EAM (force field) gives Ta3W2Pt5 (space group P4/mmm) (-1.5% biaxial strain in the (001) plane) (remark: doubtful: it relaxed to a cell whose proportions differ from the given one's by over 8%) an elastic strain energy of 5.018 meV per atom and a ⟨σ∥⟩ (tension positive) of -3.428 GPa.

PET-MAD-S 1.6 (machine-learned potential) predicts that YScAl₄N₆ (space group Cm) (+1.5% (001) biaxial strain, out-of-plane dimension fixed) has an elastic strain energy of 6.892 meV per atom and a ⟨σ∥⟩ (tension positive) of 6.949 GPa.